Bi4Ni (100) surface (space group No. 125), d_slab = 6.5 Å
functional: HISS+SOC
remark: doubtful: it includes the strain energy of another functional's geometry
surface formation energy: 0.26 J m-2